| Crystal | Space group | System | Functional | Remark | E_form [eV] |
|---|---|---|---|---|---|
| Ge7Si4C3 | R3m | neutral Ge monovacancy (V_Ge) (site 2 of 7), 42 atoms per supercell, pure elements as reference | r²SCAN | - | 1.61 |
| TiV2Mn | Immm | neutral Mn monovacancy (v_Mn), 36 atoms per supercell, pure elements as reference | PET-OMat-S (machine-learned potential) | - | 2.38 |
| ordered Cd0.5Hg0.5Te | P2_1/c | neutral Hg on the Cd site (Hg_Cd), 32 atoms per supercell, pure elements as reference | HSE06+D3(BJ) | doubtful: it includes the strain energy of another functional's geometry | 0.55 |
| GaAlPAs | Pmm2 | neutral Al on the P site (Al_P), 32 atoms per supercell, pure elements as reference | HSE06 | doubtful: it includes the strain energy of another functional's geometry | 4.04 |